Computed values

amorphous InGaZnO4 of low density (4.75 g/cm³), Ga atom (bonded to 4 O at 1.80 to 1.92 Å), defect-free, quenched sample 7
functional: DFT (r2SCAN)
remark: such values missed their lab check; a learned potential made the glass
quadrupole coupling C_Q of ⁷¹Ga: 17.1 MHz
field-gradient asymmetry η: 0.89